First-principles data

* AlTiZn (space group P6_3/mmc): PBEsol+DMFT largest lasting moment of a d shell in the paramagnet 0.151 μB, largest instantaneous moment of a d shell 1.706 μB, mass enhancement of the quasiparticles 1.196
* WMoRuCu (space group Pmm2), at 2.5 GPa: r2SCAN density of states within about 0.2 eV of the Fermi level 0.702 states/eV per atom, mean Fermi velocity 4.203 10⁵ m/s
* STe2Zn3 (space group P3m1): GAM bulk modulus 40 GPa
* C3Ge7Si4 (space group R3m), (0001) plane strained biaxially by +0.8%: r2SCAN lattice constant a 3.670 Å, lattice constant c 62.75 Å, density 4.470 g/cm³, mean distance to the nearest neighbour 2.132 Å, shortest distance from Si to its first shell of neighbours 1.885 Å, longest distance from Si to its first shell of neighbours 2.397 Å
* CdHgTe4Zn2 (space group Amm2), Cm ordering, 46% unlike pairs: MACE-MPA-0+D3(BJ) (machine-learned potential) energy of formation -0.29 eV per atom
* AsCu3Se4 (space group P-43m): r2SCAN+D3(BJ) density of states within about 0.2 eV of the Fermi level 0.369 states/eV per atom
* CrCo2NiN (space group P4/mmm): PBEsol lowest optical phonon at the zone centre (negative if imaginary) 115.5 cm⁻¹
* AlCa2Ga3Zn4 (space group C222), lattice parameters set to Ca2Zn4AlSn3 values: SG4 density of states within about 0.2 eV of the Fermi level 0.401 states/eV per atom